{"compound": "Al4Ga3AgCa2", "space_group": "P-4m2, No. 115", "system": "neutral Ca self-interstitial (Ca(i)), 30-atom host supercell, chemical potentials taken from the elemental phases", "method": "r2SCAN meta-GGA", "E_form [eV]": 2.91}
{"compound": "Ni5HfSc4", "space_group": "P4/mmm, No. 123", "system": "neutral Hf vacancy defect (Vac(Hf)), 40-atom host supercell, chemical potentials taken from the elemental phases", "method": "N12", "remark": "doubtful: it includes the strain energy of another functional's geometry", "E_form [eV]": 3.06}
{"compound": "AlKS2", "space_group": "C2, No. 5", "system": "neutral K vacancy defect (Vac(K)), 32-atom host supercell, chemical potentials taken from the elemental phases", "method": "r2SCAN meta-GGA", "E_form [eV]": 4.11}
{"compound": "LaZrPd6", "space_group": "P4/mmm", "system": "neutral Pd-on-Zr antisite, 32-atom cell, from the pure elements", "method": "HSE06 hybrid DFT", "remark": "doubtful: it includes the strain energy of another functional's geometry", "E_form [eV]": 3.75}
{"compound": "ordered GeSe0.25Te0.75", "space_group": "Cm, No. 8", "system": "neutral Se antisite on the Te site (Se(Te)) (site 1 of 2), 24-atom host supercell, chemical potentials taken from the elemental phases", "method": "WC", "remark": "doubtful: it includes the strain energy of another functional's geometry", "E_form [eV]": -0.18}
{"compound": "SiO2", "space_group": "Pmma", "system": "neutral Si vacancy (site 2 of 2), 36-atom cell, Si-rich", "method": "r2SCAN meta-GGA", "E_form [eV]": 16.75}
{"compound": "TaKO3", "space_group": "Cmmm, No. 65", "system": "neutral K vacancy defect (Vac(K)), 30-atom host supercell, chemical potentials taken from the elemental phases", "method": "BEEF-vdW", "remark": "doubtful: it includes the strain energy of another functional's geometry", "E_form [eV]": 3.69}
{"compound": "La8P3Se5", "space_group": "R-3m, No. 166", "system": "neutral Se vacancy defect (Vac(Se)) (site 3 of 3), 32-atom host supercell, chemical potentials taken from the elemental phases", "method": "r2SCAN meta-GGA", "E_form [eV]": 5.03}
{"compound": "AlCoRuNb", "space_group": "P4mm, No. 99", "system": "neutral Al vacancy defect (Vac(Al)) (site 2 of 3), 48-atom host supercell, chemical potentials taken from the elemental phases", "method": "r2SCAN meta-GGA", "remark": "not the ground state", "E_form [eV]": 3.95}
{"compound": "Mg2Ge", "space_group": "P31m, No. 157", "system": "neutral Ge vacancy defect (Vac(Ge)) (site 2 of 2), supercell of 27 atoms, under germanium-rich conditions", "method": "r2SCAN meta-GGA", "E_form [eV]": 1.74}
{"compound": "SnAl2Ag9", "space_group": "P4/mmm, No. 123", "system": "neutral Ag vacancy defect (Vac(Ag)) (site 3 of 4), 24-atom host supercell, chemical potentials taken from the elemental phases", "method": "WC", "remark": "doubtful: it includes the strain energy of another functional's geometry", "E_form [eV]": 1.08}
{"compound": "Mo3S3SeTe2", "space_group": "Cm, No. 8", "system": "neutral Te antisite on the S site (Te(S)) (site 2 of 2), 36-atom host supercell, chemical potentials taken from the elemental phases", "method": "r2SCAN+D3(BJ)", "E_form [eV]": 1.41}
{"compound": "Al2GaInP4", "space_group": "R3m, No. 160", "system": "neutral Al vacancy defect (Vac(Al)) (site 2 of 2), 32-atom host supercell, chemical potentials taken from the elemental phases", "method": "DFT (PBEsol)", "E_form [eV]": 4.72}
{"compound": "ZrIn3", "space_group": "I4/mmm", "system": "neutral Zr vacancy, 36-atom cell, In-rich", "method": "r2SCAN meta-GGA", "E_form [eV]": 0.39}
{"compound": "Ti2NbSr3O9", "space_group": "Cmmm, No. 65", "system": "neutral O vacancy defect (Vac(O)) (site 2 of 4), 30-atom host supercell, chemical potentials taken from the elemental phases", "method": "mBEEF", "remark": "doubtful: it includes the strain energy of another functional's geometry", "E_form [eV]": 6.44}
{"compound": "Cs3RhF6", "space_group": "R-3", "system": "neutral F vacancy, 30-atom cell, from the pure elements", "method": "r2SCAN meta-GGA", "E_form [eV]": 4.40}